{"compound": "RbKAl2F8", "space_group": "Cmmm", "method": "PBEsol", "heat of formation [eV atom⁻¹]": -3.38}